DFT results

[LAK on r2SCAN+rVV10 geometries] 2H-MoTe2 (P63/mmc) with a substitutional Br_Te density of 2.6×10²⁰ cm⁻³ (1% of the Te sublattice), bulk layered crystal, periodic array of neutral dopants, at the undoped r2SCAN+rVV10 lattice, site symmetry m, no spin-orbit coupling (remark: not checked against measurements; another form is close in energy, and other methods may prefer it): dopant-induced VB edge shift (host-core reference) = -0.011 eV, spectral weight retained by the valence band edge = 98 %, Br character of the VBM = 0.1 %, spin splitting at the top of the valence band (E_minority − E_majority) = 0.012 eV, doping-induced conduction band edge shift (aligned at the host cores) = -0.002 eV, conduction-band-edge spectral weight after doping = 94 %
[ωB97M-V//ωB97X-D3(BJ)] pre-reaction complex of the gas-phase oxidative addition Pt(CH3)2(CO) + SiH2Cl2 → Pt(SiH2Cl)(CH3)2Cl(CO), singlet (remark: not checked against measurements): H − H(separated reactants) at 298 K = -90.1 kJ mol⁻¹
[r2SCAN+rVV10//rev-vdW-DF2] reaction (CH3)3CNH2* → CH3C(CH2)(CH3)NH2* + H* on Rh(111) precovered with 1.3 hfac per nm², 1.57 nm² cell, hfac: hexafluoroacetylacetonate (remark: the same calculation in rev-vdW-DF2 missed its lab check on clean surfaces' barriers; the slab's lower magnetic state isn't used): activation energy (Ea) relative to the adsorbed reactant state = 0.64 eV
[PBEsol on rescaled r2SCAN geometries] Al3Ir (P6_3/mmc), freestanding 1.35-nm-diameter nanowire oriented along the [2-1-10] direction, 40 atoms per repeat, as Al30Ir10, 300 K, current along the wire (remark: not checked against measurements): ballistic conductance at E − EF = -0.2 eV = 9.19 G₀, ballistic conductance at E − EF = -0.1 eV = 9.08 G₀, ballistic conductance at E − EF = +0.1 eV = 7.22 G₀, ballistic conductance at E − EF = +0.2 eV = 8.13 G₀
[DD-RSH-CAM] ordered GeSe0.75S0.25 (P-1), Zn at an interstitial site (Zn_i), an ordered alloy (remark: a further charge may be stable; a lower state may be missing; this method missed its lab check): most positive stable charge = 2 e, minimum stable charge q_min = 0.00 e
[rev-vdW-DF2] reaction N2H4* → 2 NH2* on Ru(0001) precovered with 1.3 cod per nm², 1.59 nm² cell, cod: 1,5-cyclooctadiene (remark: this method missed its lab check on clean surfaces' barriers; any barrier to entering the layer is left out): Ea,app (from the gas-phase reactant) = -1.07 eV
[RPBE//rev-vdW-DF2] the reaction Mo(N(CH3)2)4* → Mo(N(CH3)2)3* + N(CH3)2* on Si-terminated tetragonal MoSi2(112) precovered with 3.6 N(CH3)2 per nm², 1.65 nm² cell (remark: the reactant is unbound in this method, so this means little): activation energy (Ea) relative to the adsorbed reactant state = 3.15 eV
[DD-r2SCAN] 2H-aluminum nitride, Sc dopant on an Al site next to an Y dopant on an Al site (ScAl–YAl), in its lowest form at each charge (remark: not checked against measurements): charge-state -1 relaxation volume, Fermi level pinned to the valence band edge = 22.2 Å3, relaxation volume ΔV_rel of the -1 charge state, Fermi energy at the conduction band edge = 15.2 Å3, linear strain dependence of the formation energy under in-plane biaxial tension on (001), defect charge -1, Fermi level pinned at the valence band edge = -599 meV/%, dE_f/dε for uniaxial stress ∥ [100] (ε > 0 in tension, q = -1, EF = E_VBM, min. over orientations) = -233 meV/%, strain coefficient of the formation energy (tension positive) for uniaxial loading along [100] with free lateral relaxation, most positive over orientations, charge -1, Fermi level at EV = -197 meV/%
[optB88-vdW//rev-vdW-DF2] reaction SiH3Cl* → SiH3* + Cl* on Si-terminated CoSi2(111) precovered with 2.7 Me-amd per nm², 1.49 nm² cell, Me-amd: N,N'-dimethylacetamidinate (remark: the same calculation in rev-vdW-DF2 missed its lab check on clean surfaces' barriers; the layer has a lower arrangement that the search missed; the saddle is mainly another motion than the bond's breaking; the clean surface's cell may differ in width; it binds differently on the clean surface): transition-state destabilization relative to the clean surface, both energies referenced to the gas (positive = less stable) = -0.36 eV
[r2SCAN molecular dynamics] IGZO, primary O recoil, layered, Ga/Zn-ordered structure, axes b < a < c, bonded to 3 In and 1 Zn, 182-atom cell at 0 K, kicked about 3° off [100], 60° from pointing at a bonded neighbour, on a line that passes 0.9 Å from the In atom 3.9 Å ahead, one trajectory after a recoil of 14.3 eV: time at which the potential energy reaches its maximum = 121.4 fs, distance between the recoiling atom and its original site at the time of maximum PE = 4.04 Å, d_min(Ga–Ga) reached in the cell = 3.01 Å, Ga–In distance of closest approach in the simulation cell = 3.40 Å, Ga–O distance of closest approach in the simulation cell = 1.75 Å, Ga–Zn distance of closest approach in the simulation cell = 2.82 Å
[PBEsol ΔSCF on r2SCAN+rVV10 geometries] MgO with a hydroxylated (111) face carrying bridging OH at an areal density of 13.1 nm⁻², C atom (in C5H5MgO3; bonded to H, 2 C and Mg) of the adsorbed product of the step O-Mg(C5H5)* + O3 → O-Mg(C5H5O3)* (earlier: MgCp2 binds at O-H and loses Cp as CpH), coverage 1.09 per nm² (remark: not checked against measurements; the product may have lower forms): C 1s core-level shift (CLS) referenced to the C atom with H, 2 C and Mg neighbors in an isolated MgCp2 molecule = -3.30 eV
[r2SCAN+rVV10] Ge(100)-(2×1) with singly Cl-capped dimer atoms and 1.6 O/nm² adsorbed, removal of one surface atom as GeCl(g), 1.28 nm² cell (remark: not checked against measurements; a rebuilt layer, which a real surface needn't reach; an upper bound): energy cost of removal at the easiest site found, with any ligands abstracted from the surface = 4.48 eV
[r²SCAN] NbSi2 (P6222), Ag migration by the vacancy mechanism, on Nb's site, paired with a vacancy of Nb: silver Bader net charge in the minimum-energy state = -0.23 e, local magnetic moment on Ag in the most stable configuration = 0 μ_B, relaxation volume in the lowest-energy state = -1.7 Å3, nearest silver-silicon separation in the lowest-energy state = 2.63 Å, nearest silver-niobium separation in the lowest-energy state = 3.21 Å
[harmonic transition-state theory on RPBE//rev-vdW-DF2] surface reaction Cu(acac)2* -> Cu(CH3C(O)CHC(CH2)O)(acac)* + H* on C2H5-precovered, Al-terminated θ-CuAl2(001) (5.5 C2H5/nm²), 1.83 nm² cell, acac: acetylacetonate (remark: the surface itself rearranges; the layer rearranges into a higher form than its reference, and a lower one may exist; an adsorbed state may be short-lived; it may split as it lands; may be too fast, as any rise to the separated fragments isn't counted; the reactant is unbound in this method, so this means little): log10 of the forward rate constant in s⁻¹ at 200 °C = 2.3, log10 of the forward rate constant in s⁻¹ at 300 °C = 4.2, log10 of the forward rate constant in s⁻¹ at 400 °C = 5.5
[PBEsol on r2SCAN geometries] an extra Si atom in amorphous Ru46W28N26, relaxed from the largest voids, mean over sites (remark: the same calculation in r2SCAN missed its lab check; a learned potential made the glass; the glass settled further at some sites; single hops understate the barrier to diffusion): migration barrier of the lowest-energy single hop, relative to its starting site = 1.40 eV, insertion energy at the transition state of the easiest hop, with respect to bulk Si = 0.66 eV
[PBE0-D3(BJ)//ωB97X-D3(BJ)] gas-phase reaction Mo(MeCp)(CO)(NO) + Si(OH)(CH3)(OSiH3)2 → MoH(OSi(CH3)(OSiH3)2)(MeCp)(CO)(NO), second reactant: a molecular model of a silanol beside a methyl; surface modeled: a low-k organosilicate (remark: not checked against measurements): enthalpic barrier at 298 K from infinitely separated reactants along the singlet reaction path = -45.9 kJ mol⁻¹